Computed values

| compound | theory | remark | result |
|---|---|---|---|
| CsCl-type YbIn(100)/tetragonal SmSF(001) interface | r2SCAN+rVV10 | this method failed a lab check: work of separation | separation work 1.32 J/m² |
| NiSi(001) on Si(001) | hybrid DFT (HSE06) | an idealized interface; the same calculation in r2SCAN failed its lab check | Schottky barrier height for electrons 0.90 eV; p-type Schottky barrier height 0.25 eV |
| film of a-Zr0.7La0.3O1.85 on GaN | r2SCAN with hybrid band edges | a learned potential made the glass; this method failed a lab check: barrier for electrons | conduction band offset (Zr0.7La0.3O1.85 minus GaN) 1.394 eV |
| MgRh on top of AlGaN2(0001) | r2SCAN with HSE06 band edges | this method failed its lab check | n-type barrier height 1.90 eV; p-type barrier height 2.28 eV |
| PdCu3 on top of 3C-SiC(110) | r2SCAN with HSE06 band edges | this method failed its lab check | n-type barrier height 0.56 eV; p-type barrier height 1.66 eV |
| VCoSi on top of AlAs(110) | r2SCAN with HSE06 band edges | this method failed its lab check | n-type barrier height 0.79 eV; p-type barrier height 1.21 eV |
| crystalline Mo on amorphous HfSiO4 with 7 O/nm² between them | r2SCAN with HSE06 band edges | a learned potential made the glass; doubtful | p-type barrier height 3.545 eV |
| Ni3Si on top of Si(001), with interfacial Ge | r2SCAN with HSE06 band edges | this method failed its lab check | n-type barrier height 0.58 eV; p-type barrier height 0.54 eV |